| Formula | Space group | Case | Method | Remark | Result | expt. |
|---|---|---|---|---|---|---|
| barium strontium niobium oxide BaSrNb2O6 | Fm-3m | wavelength: 633, thickness: 10 | DFT (PBEsol) | - | yellowness b* 23; chroma C* 70; share of sunlight that a flat surface absorbs 39 %; transmittance of daylight through a film 10 nm thick 95 %; width of the hyperbolic range of photon energy 0.00 eV; contrast of the reflectance between polarisations at 633 nm 0 points | - |
| tetragonal BaO2 | I4/mmm | - | DFT (r2SCAN) | - | hole mass in the heaviest direction 5.81 mₑ; holes' distance to the next band at their edge 0.00 eV; electrons' least distance to the next band, among the states near their edge 1.69 eV; holes' least distance to the next band, among the states near their edge 0.00 eV; mean mass of the heavier carrier 2.94 mₑ; ratio of the heavier carrier's mean mass to the lighter one's 5.12 | - |
| sodium aluminum fluoride NaAlF4 | Cmcm | - | r2SCAN+rVV10 | without LO-TO splitting | highest zone-center phonon 695 cm-1 | - |
| HgC2O2F3 | P-1 | - | r2SCAN+rVV10 | - | formation energy -1.34 eV/atom | - |
| CmCl3 | P63/m | - | time-dependent LDA | - | main peak of electron energy loss by TDDFT 28.6 eV | - |
| CdAlSbSe | Pmn21 | - | hybrid DFT (HSE06) | - | computed band gap 1.48 eV | - |
| NaSbP2S6 | P21 | - | DD-r2SCANH with spin-orbit coupling | - | excess of the least direct gap over the band gap by DD-r2SCANH 0.11 eV | - |
| CsBa3SnBi intermetallic | R3m | - | DFT (r2SCAN) | - | formation energy -0.75 eV/atom | - |
| half-Heusler ZrRuSb | - | - | DFT (r2SCAN) | - | phonon-limited resistivity at 300 K along the best direction in r2SCAN 62.81 μΩ cm; ratio of the highest to the lowest resistivity by direction in r2SCAN 1; phonon-limited resistivity at 77 K by Ziman's formula in r2SCAN 10.64 μΩ cm; rise of the phonon-limited resistivity with temperature at 300 K in r2SCAN 0.356 % per K; Drude lifetime of the electrons at 300 K in r2SCAN 4.6 fs; plasma energy in r2SCAN 4.10 eV | - |
| thallium indium iodide TlIn3I4 | Pm | - | DFT (r2SCAN) | - | electronic permittivity by r2SCAN 8.23 | - |
| lanthanum technetium phosphide LaTc2P2 | I4/mmm | - | DFT (r2SCAN) | - | density 7.38 g/cm³; energy above competing phases 2 meV/atom; cohesive energy 5.67 eV/atom; states at Fermi level 0.46 per eV per atom | - |
| thorium cobalt boride ThCo2B2 | I4/mmm | wavelength: 633, thickness: 10 | r2SCAN, for the best-conducting or the mean polarisation | above a zero of ε1 at 2.36 eV that is too damped to count | energy of the lowest plasmon for the best-conducting or the mean polarisation 6.05 eV | - |
| TiNiSi-type NbOsSi | - | - | DFT (r2SCAN) | - | formation energy -0.63 eV/atom | - |
| Ca2SiO4 | P212121 | spin polarization neglected | DFT (r2SCAN) | - | formation energy -3.29 eV/atom | Ca2SiO4 (phase not stated): formation enthalpy = -538 kcal/mol (298 K) |
| Sr2Mn2OSe2F2 | I4/mmm | - | DFT (r2SCAN) | - | electrons' least distance to the next band, among the states near their edge 0.00 eV; holes' least distance to the next band, among the states near their edge 0.58 eV | - |
| LiTl2Bi intermetallic | Fm-3m | - | DFT (r2SCAN) | - | share of sunlight that a flat surface absorbs 37 %; plasmonic quality −ε1/ε2 at 300 nm 2.03; reflectance at 300 nm 78 %; transmittance of daylight through a film 10 nm thick 11 %; contrast of the reflectance between polarisations at 300 nm 0 points; ratio of the second-greatest to the greatest of the three principal plasma energies 1 | - |